We ran r2SCAN+rVV10 on KCoAs (P4/nmm, no. 129) and found that its magnetic moment per atom is 0.00 μB per atom.